PBEsol on HSE06 geometries gives an O vacancy with added 2 F (charge 0; 0.2 Å into the amorphous HfO2 from the interface; nearest its centre are F at 1.1 Å, F at 1.3 Å and Hf at 1.9 Å) in a stack of a-HfO2-coated a-InGa3Zn2O8 (remark: atoms' shifts narrowly missed their lab check; one small model of the interface; includes a wider rearrangement of the stack; a lower structure may be missing) an initial-state Hf 4f BE with the defect minus that without it, for one atom 1.9 Å from the defect center of 0.07 eV, an initial-state Hf 4f BE with the defect minus that without it, for one atom 2.0 Å from the defect center of 0.41 eV, an initial-state O 1s BE with the defect minus that without it, for one atom 2.3 Å from the defect center of -0.21 eV, an initial-state O 1s BE with the defect minus that without it, for one atom 2.6 Å from the defect center of 0.25 eV, an initial-state In 3d BE with the defect minus that without it, for one atom 2.6 Å from the defect center of 0.34 eV and an initial-state O 1s BE with the defect minus that without it, for one atom 2.8 Å from the defect center of 0.20 eV. PBEsol on HSE06+D3(BJ) geometries gives an O dangling bond (backed by two Hf) (charge 0; spin moment 1 μB; 1.2 Å into the amorphous HfO2 from the interface; nearest its centre are O at 0.0 Å, Hf at 2.1 Å and Hf at 2.2 Å) in a stack of amorphous HfO2 on monolayer MoS2 (remark: atoms' shifts narrowly missed their lab check; one small model of the interface) an initial-state Hf 4f BE with the defect minus that without it, for one atom 3.9 Å from the defect center of 0.03 eV, an initial-state O 1s BE with the defect minus that without it, for one atom 4.0 Å from the defect center of -0.02 eV and an initial-state O 1s BE with the defect minus that without it, for one atom 4.1 Å from the defect center of -0.06 eV. PBEsol on HSE06 geometries predicts that Si on Hf's site (charge 0; 1.9 Å into the amorphous HfO2 from the SiO2/HfO2 interface nearest the channel's lower face; nearest its centre are Si at 0.0 Å, O at 1.6 Å and O at 1.6 Å) in a stack of film of HfO2 on SiO2-covered Si(001) (remark: atoms' shifts narrowly missed their lab check; one small model of the interface; includes a wider rearrangement of the stack) has a defect-induced Hf 4f core-level binding energy shift (initial-state approximation, single atom at 3.7 Å from the defect centre, lower-valued of 2 groups there) of 0.08 eV, an initial-state ΔBE(Hf 4f) due to the defect (single atom, higher ΔBE of 2 site types 3.7 Å from defect center) of 0.20 eV, a defect-induced O 1s core-level binding energy shift (initial-state approximation, single atom at 3.7 Å from the defect centre, lower-valued of 2 groups there) of 0.14 eV and an initial-state ΔBE(O 1s) due to the defect (single atom, higher ΔBE of 2 site types 3.7 Å from defect center) of 0.23 eV. PBEsol on HSE06 geometries predicts that interstitial O (charge -2; 5.8 Å into the amorphous HfO2 from the interface; nearest its centre are O at 0.0 Å, Hf at 2.0 Å and Hf at 2.0 Å) in a stack of a-HfO2-coated a-InGaZnO4 (remark: atoms' shifts narrowly missed their lab check; one small model of the interface; includes a wider rearrangement of the stack; atoms move off their sites) has an initial-state Hf 4f BE with the defect minus that without it, for one atom 3.3 Å from the defect center of 0.05 eV, an initial-state O 1s BE with the defect minus that without it, for one atom 3.4 Å from the defect center of -0.18 eV, an initial-state Hf 4f BE with the defect minus that without it, for one atom 3.5 Å from the defect center of -0.58 eV and an initial-state O 1s BE with the defect minus that without it, for one atom 3.7 Å from the defect center of -0.64 eV.